With transition-state theory on optB88-vdW//r²SCAN+rVV10, we obtain for the reaction Hf(NMe2)4 → C8H23HfN4* + H* (by C-H scission; Hf(NMe2)4 = tetrakis(dimethylamido)hafnium) at a full inhibitor layer of butanethiol (bound by BuSH → C4H9S* + ½ H2; 5.9 per nm²) on bare Cu(100) (1.01 nm² cell, gas at 10 Pa) (remark: not checked against measurements; a surface atom is drawn up, over an unknown barrier; from a constrained structure, not a true saddle; the final products' energy is unknown; with estimated vibrations) a log10 of net reaction events per site per second at 150 °C, disregarding competing reactions of -41.8, a log10 of net reaction events per site per second at 250 °C, disregarding competing reactions of -34.9 and a log10 of net reaction events per site per second at 350 °C, disregarding competing reactions of -30.1. Calculations on the reaction O-[C3H9Si]* + InCp → O-In* + [C3H9Si]C5H5 (InCp = (cyclopentadienyl)indium) at a full inhibitor layer of (dimethylamino)trimethylsilane (bound by SiMe3(NMe2) + H* → SiC3H9* + C2H7N; 2.5 per nm²) on OH-terminated amorphous HfO2 (6.7 OH nm⁻²) (1.19 nm² slab cell, gas phase at 10 Pa) with transition-state theory on r²SCAN+rVV10 (remark: not checked against measurements; a higher saddle may lie on the way; from a constrained structure, not a true saddle; one patch of a glass that a learned potential made; with estimated vibrations) yield a log10 of net reaction events per site per second at 150 °C, disregarding competing reactions of -24.1, a log10 of net reaction events per site per second at 250 °C, disregarding competing reactions of -19.5 and a log10 of net reaction events per site per second at 350 °C, disregarding competing reactions of -16.3. Calculations on the reaction Mo(C6H6)2 → C12H11Mo* + H* (by C-H scission) at a full inhibitor layer of acetylacetone (enol) (bound by Hacac → C5H7O2* + ½ H2; 2.7 per nm²) on bare W(110) surface (1.48 nm² slab cell, gas phase at 10 Pa) with transition-state theory on optB88-vdW//r²SCAN+rVV10 (remark: not checked against measurements; a structure isn't fully relaxed; an unconfirmed saddle; assumes that the H is carried off; the top may be a constrained point on the way into the layer; with estimated vibrations) yield a log10 of net reaction events per site per second at 150 °C, disregarding competing reactions of -28.4, a log10 of net reaction events per site per second at 250 °C, disregarding competing reactions of -23.1 and a log10 of net reaction events per site per second at 350 °C, disregarding competing reactions of -19.4. With transition-state theory on r²SCAN+rVV10, we obtain for the reaction [C4H9S]* + Al(iBu)3 → iBu* + [C4H9S]Al(iBu)2 (Al(iBu)3 = triisobutylaluminium) at a full inhibitor layer of butanethiol (bound by BuSH → C4H9S* + ½ H2; 5.7 per nm²), less one molecule per cell, on bare Ru(0001) surface (1.57 nm² slab cell, gas phase at 10 Pa) (remark: not checked against measurements; a higher saddle may lie on the way; an inhibitor lifts off the surface, over an unknown barrier; an unconfirmed saddle; the separated products may be too high; with estimated vibrations) a log10 of net reaction events per site per second at 150 °C, disregarding competing reactions of -17.1, a log10 of net reaction events per site per second at 250 °C, disregarding competing reactions of -14.3 and a log10 of net reaction events per site per second at 350 °C, disregarding competing reactions of -12.4. Calculations on the reaction OMe* + MoOCl4 → Cl* + MoOCl3(OMe) on SiO2(101) (α-cristobalite, OCH3 coverage 4.9 nm⁻²) (1.63 nm² slab cell, gas phase at 10 Pa) with transition-state theory on r²SCAN+rVV10 (remark: this method missed its lab check on sticking probabilities) yield a log10 of net reaction events per site per second at 150 °C, disregarding competing reactions of -10.0, a log10 of net reaction events per site per second at 250 °C, disregarding competing reactions of -8.4, a log10 of net reaction events per site per second at 350 °C, disregarding competing reactions of -7.3 and a log10 of net reaction events per site per second at 450 °C, disregarding competing reactions of -6.5. With transition-state theory on rev-vdW-DF2//r²SCAN+rVV10, we obtain for the reaction Ru(C6H6)(chd·H)* + H2 → RuH(C6H6)* + chd·H2 on Si(100)-(2×1), with one H on each dimer atom, carrying the product of Si-H* + Ru(C6H6)(chd) → Si-Ru(C6H6)(chd·H)* (1.18 nm² slab cell, gas phase at 10 Pa) (remark: not checked against measurements; a higher saddle may lie on the way; a lower path may exist; the saddle covers only part of the step) a log10 of net reaction events per site per second at 150 °C, disregarding competing reactions of -7.3, a log10 of net reaction events per site per second at 250 °C, disregarding competing reactions of -5.1, a log10 of net reaction events per site per second at 350 °C, disregarding competing reactions of -3.7 and a log10 of net reaction events per site per second at 450 °C, disregarding competing reactions of -2.6. Calculations on the reaction [C6H5N]H* + NiCp2 → [C6H5N]Ni(C5H5)* + CpH (NiCp2 = bis(cyclopentadienyl)nickel) at a full inhibitor layer of aniline (bound by aniline → C6H6N* + ½ H2; 4.5 per nm²), less one molecule per cell, on bare TiN(100) slab (1.78 nm² slab cell, gas phase at 10 Pa) with transition-state theory on r²SCAN+rVV10 (remark: not checked against measurements; a spectator ligand has slipped on or left its metal; with estimated vibrations) yield a log10 of net reaction events per site per second at 150 °C, disregarding competing reactions of -26.2, a log10 of net reaction events per site per second at 250 °C, disregarding competing reactions of -21.1 and a log10 of net reaction events per site per second at 350 °C, disregarding competing reactions of -17.7. Calculations on the reaction C2H3O2* → C2H2O + HO* at a full inhibitor layer of acetic acid (bound by AcOH → C2H3O2* + ½ H2; 7.2 per nm²) on bare Pt(111) surface (1.67 nm² supercell) with transition-state theory on rev-vdW-DF2//r²SCAN+rVV10 (remark: r2SCAN+rVV10 missed its lab check on layers' densities and losses; a higher saddle may lie on the way; faster ways of decomposing weren't searched; other bonds change too; the product can fall back, so it assumes a further step that takes 1 s; the products may lie far above their lowest places; the saddle may be that of another motion; with estimated vibrations) yield a log10 of net reaction events per site per second at 150 °C, disregarding competing reactions of -25.0, a log10 of net reaction events per site per second at 250 °C, disregarding competing reactions of -17.9, a log10 of net reaction events per site per second at 350 °C, disregarding competing reactions of -14.8 and a log10 of net reaction events per site per second at 450 °C, disregarding competing reactions of -12.7. With transition-state theory on r²SCAN+rVV10, we obtain for the reaction Ru(acac)2(CO)2 → Ru(acac)(CO)2* + acac* (Ru(acac)2(CO)2 = bis(acetylacetonato)dicarbonylruthenium) on OH-terminated wz-CoO(0001), 5.7 bridge-bonded OH per nm², a model for cobalt's native oxide (1.40 nm² slab cell, gas phase at 10 Pa) (remark: this method missed its lab check on sticking probabilities; a lower path may exist; a lower, reacted state exists; the product can fall back, so it assumes a further step that takes 1 s) a log10 of net reaction events per site per second at 150 °C, disregarding competing reactions of -4.6, a log10 of net reaction events per site per second at 250 °C, disregarding competing reactions of -4.4, a log10 of net reaction events per site per second at 350 °C, disregarding competing reactions of -4.7 and a log10 of net reaction events per site per second at 450 °C, disregarding competing reactions of -6.2. With transition-state theory on optB88-vdW//r²SCAN+rVV10, we obtain for the reaction C2H5O* + H2O → EtOH + OH* at a full inhibitor layer of ethanol (bound by EtOH + OH* → C2H5O* + H2O; 3.4 per nm²) on native oxide of molybdenum, modeled as amorphous MoO3 with 4.1 OH per nm² (1.46 nm² slab cell, gas phase at 10 Pa) (remark: r2SCAN+rVV10 missed its lab check on layers' densities and losses; one patch of a glass that a learned potential made; the loss may only thin the layer) a log10 of net reaction events per site per second at 150 °C, disregarding competing reactions of -2.9, a log10 of net reaction events per site per second at 250 °C, disregarding competing reactions of -2.3, a log10 of net reaction events per site per second at 350 °C, disregarding competing reactions of -1.8 and a log10 of net reaction events per site per second at 450 °C, disregarding competing reactions of -1.5.